DFT results

ZrMoO5 [C2/c]
functional: r²SCAN
ΔEf: -2.71 eV per atom

La2PdAl6 [P-3m1]
functional: PET-OMAD-S (machine-learned potential)
ΔEf: -0.52 eV per atom